Simulation summary

| compound | space group | functional | remark | result |
|---|---|---|---|---|
| ScAgGa | P$\bar{6}$m2, no. 187 | PET-OMAD-S (machine-learned potential) | - | isotropic shear modulus μ (Hill approximation) 46.48 GPa; modulus of elasticity (Hill average) 119.0 GPa; C11 183.8 GPa; C12 73.16 GPa; C13 50.36 GPa; C33 120.5 GPa |
| WTi$_{2}$O$_{6}$ | P$\bar{3}$1m, no. 162 | PET-OMat-S (machine-learned potential) | - | isotropic shear modulus μ (Hill approximation) 77.35 GPa; modulus of elasticity (Hill average) 207.1 GPa; C11 353.3 GPa; C12 185.9 GPa; C13 154.3 GPa; C33 261.8 GPa |
| Cu$_{4}$Ge$_{2}$Se$_{5}$S | P1, no. 1 | SevenNet-0+D3(BJ) (machine-learned potential) | - | isotropic shear modulus μ (Hill approximation) 14.74 GPa; modulus of elasticity (Hill average) 41.33 GPa; highest Gamma-point phonon wavenumber of the calculated cell 298.0 1/cm; mixing energy relative to Cu$_{2}$GeSe$_{3}$ and Cu$_{2}$GeS$_{3}$ in the Cc structure 8.686 meV per atom; Poisson's ratio (Voigt–Reuss–Hill average) 0.402; v$_{L}$ (polycrystal) 4.029 km s⁻¹ |
| Sn$_{2}$Ge$_{7}$Si$_{3}$ | Cm, no. 8 | DFT (PBEsol) | - | isotropic shear modulus μ (Hill approximation) 40.03 GPa; modulus of elasticity (Hill average) 99.81 GPa; Poisson's ratio (Voigt–Reuss–Hill average) 0.246; Vickers hardness (empirical model) 6.045 GPa |
| Ti$_{4}$W | P2$_{1}$/m, no. 11 | PET-MAD-S 1.6 (machine-learned potential) | - | isotropic shear modulus μ (Hill approximation) 41.29 GPa; modulus of elasticity (Hill average) 110.8 GPa; Poisson's ratio (Voigt–Reuss–Hill average) 0.342; v$_{L}$ (polycrystal) 4.827 km s⁻¹; polycrystalline transverse sound velocity 2.367 km s⁻¹; elastic Debye temperature θ$_{D}$ 308.3 K |
| V$_{4}$AgGaC$_{2}$ | P$\bar{6}$m2, no. 187 | MACE-MPA-0 (machine-learned potential) | - | isotropic shear modulus μ (Hill approximation) 75.00 GPa; modulus of elasticity (Hill average) 193.2 GPa; C11 269.6 GPa; C12 101.2 GPa; C13 104.5 GPa; C33 213.7 GPa |
| TaCo$_{2}$Ni | I$\bar{4}$m2, no. 119 | SevenNet-0 (machine-learned potential) | - | isotropic shear modulus μ (Hill approximation) 49.14 GPa; modulus of elasticity (Hill average) 136.8 GPa; C11 256.0 GPa; C12 214.8 GPa; C13 176.0 GPa; C33 265.1 GPa |
| Ba$_{3}$Mg$_{2}$Cd$_{2}$Au$_{4}$ | Imm2, no. 44 | SevenNet-0 (machine-learned potential) | - | isotropic shear modulus μ (Hill approximation) 11.75 GPa; modulus of elasticity (Hill average) 31.87 GPa; highest Gamma-point phonon wavenumber of the calculated cell 183.6 1/cm; mixing energy relative to Ba$_{3}$Mg$_{4}$Au$_{4}$ and Ba$_{3}$Cd$_{4}$Au$_{4}$ in the Immm structure -9.181 meV per atom; Poisson's ratio (Voigt–Reuss–Hill average) 0.356; v$_{L}$ (polycrystal) 2.585 km s⁻¹ |
| TlCdInBr$_{6}$ | P312, no. 149 | PET-OMAD-S (machine-learned potential) | - | isotropic shear modulus μ (Hill approximation) 6.28 GPa; modulus of elasticity (Hill average) 16.82 GPa; C11 34.71 GPa; C12 19.27 GPa; C13 12.69 GPa; C33 16.02 GPa |
| PdPt3Te5Se3 | R3 | DFT (LDA) | doubtful: differences from other cells or methods may come from unequal k-meshes, smearings or other settings | isotropic shear modulus μ (Hill approximation) 34.11 GPa; modulus of elasticity (Hill average) 93.18 GPa |
| Na$_{4}$CdHgSn$_{2}$Se$_{8}$ | P$\bar{4}$2m, no. 111 | PET-OMAD-S (machine-learned potential) | - | isotropic shear modulus μ (Hill approximation) 10.97 GPa; modulus of elasticity (Hill average) 29.05 GPa; highest Gamma-point phonon wavenumber of the calculated cell 242.3 1/cm; mixing energy relative to Na$_{2}$HgSnSe$_{4}$ and Na$_{2}$CdSnSe$_{4}$ in the I$\bar{4}$2m structure 0.105 meV per atom; Poisson's ratio (Voigt–Reuss–Hill average) 0.325; v$_{L}$ (polycrystal) 2.798 km s⁻¹ |
| TaMo3ReS10 | No. 8 | PET-MAD-S 1.6+D3(BJ) (machine-learned potential) | - | isotropic shear modulus μ (Hill approximation) 37.61 GPa; modulus of elasticity (Hill average) 91.82 GPa; Poisson's ratio (Voigt–Reuss–Hill average) 0.221 |
| TiNi$_{5}$ | F$\bar{4}$3m, no. 216 | SevenNet-l3i5 (machine-learned potential) | - | isotropic shear modulus μ (Hill approximation) 75.18 GPa; modulus of elasticity (Hill average) 203.2 GPa; C11 307.9 GPa; C12 188.4 GPa; C44 87.70 GPa; highest Gamma-point phonon wavenumber of the calculated cell 406.1 1/cm |
| CaZnSi$_{2}$N$_{4}$ | I$\bar{4}$, no. 82 | DFT (PBEsol) | - | isotropic shear modulus μ (Hill approximation) 74.71 GPa; modulus of elasticity (Hill average) 194.2 GPa; C11 314.2 GPa; C12 99.73 GPa; C13 143.0 GPa; C33 151.8 GPa |
| Pd$_{3}$CuIn$_{2}$ | P4/mmm, no. 123 | PET-OMat-S (machine-learned potential) | - | isotropic shear modulus μ (Hill approximation) 20.73 GPa; modulus of elasticity (Hill average) 58.92 GPa; C11 129.0 GPa; C12 127.1 GPa; C13 110.5 GPa; C33 169.1 GPa |
| ordered Mg$_{0.5}$Cd$_{0.5}$S | Cm, no. 8 | DFT (r2SCAN) | - | isotropic shear modulus μ (Hill approximation) 19.07 GPa; modulus of elasticity (Hill average) 51.81 GPa; Poisson's ratio (Voigt–Reuss–Hill average) 0.358; v$_{L}$ (polycrystal) 4.979 km s⁻¹; polycrystalline transverse sound velocity 2.341 km s⁻¹; elastic Debye temperature θ$_{D}$ 272.1 K |